DFT results

| Crystal | System | Theory | Remark | Result |
|---|---|---|---|---|
| the reaction AlH3(N(CH3)3)* → AlH3* + N(CH3)3* on Ru(0001) precovered with 3.1 Me-amd per nm² | 1.59 nm² cell, Me-amd: N,N'-dimethylacetamidinate | RPBE//rev-vdW-DF2 | the barrier may be too high, as the path starts above the reactants' lowest state | transition-state energy relative to the gas-phase reactant 1.11 eV |
| decomposition of surface-bound CH3OH to surface-bound CH3O and H on Mo(110) with 1.7 coadsorbed C6H6 per nm² | surface cell area 1.75 nm² | r2SCAN+rVV10//rev-vdW-DF2 | the same calculation in rev-vdW-DF2 missed its lab check on clean surfaces' barriers; any barrier to entering the layer is left out | transition-state energy relative to the gas-phase reactant -0.55 eV |
| dissociation of adsorbed Si2H6 into 2 SiH3* on Si-terminated tetragonal MoSi2(112) precovered with 5.6 I atoms nm⁻² | surface cell area 1.24 nm² | rev-vdW-DF2 | this method missed its lab check on clean surfaces' barriers; the barrier may be far too high, as the path may not begin at the reactant's lowest pose; the surface itself rearranges; the layer rearranges into a higher form than its reference, and a lower one may exist; the search may have missed a lower arrangement of the layer | transition-state energy relative to the gas-phase reactant 1.37 eV; coverage-induced shift of the transition-state energy from its clean-surface value, both relative to the gas phase 1.19 eV |
| reaction CoCp(CO)2* → Co(cyclo[CCHCHCHCH])(CO)2* + H* on Co/Si-terminated CoSi(100) precovered with 6.4 Cl per nm² | surface cell area 1.56 nm² | RPBE//rev-vdW-DF2 | any barrier to entering the layer is left out | transition-state energy relative to the gas-phase reactant 1.96 eV |